DFT results

low-density amorphous structure of InGaZnO4 at 4.75 grams per cubic centimetre, H atom (neighbours Ga at 1.57 Å (which has 3 O); nearest O at 2.75 and 2.95 Å) at an O vacancy holding two H (charge +2; as one H on metal and a hydroxyl; the missing O was bonded to 1 Ga and 2 Zn; nearest metals Ga at 1.8 Å, Zn at 2.5 Å, Zn at 2.8 Å, In at 3.1 Å and Ga at 3.7 Å)
functional: LAK on r2SCAN geometries
remark: such values missed their lab check, which had only other elements; a learned potential made the glass
quadrupolar coupling C_Q(²H): 0.075 MHz
quadrupolar asymmetry parameter ηQ: 0.02